Within r²SCAN, orthorhombic Mg14NbGa (Amm2) is found to have a N_4d(E_F) of Nb in states/(eV·Nb atom) of 1.09, a N_4s(E_F) of Ga in states/(eV·Ga atom) of 0.059 and a N_4p(E_F) of Ga in states/(eV·Ga atom) of 0.32.
Within r2SCAN+rVV10, rhombohedral Mn3PtTe8 (R-3m) is found to have a μ_Mn of 3.63 μB.
tetragonal Na4NpS5 (I4/m) was studied in r²SCAN, where its shortest Np–S distance equals 2.51 angstrom and its shortest Na–S distance equals 2.78 angstrom.
Within r²SCAN, Co3IrGa4 (I4/mmm) is found to have a saturation magnetization of 0.054 T and a degree of spin polarisation at the Fermi energy of -8 %.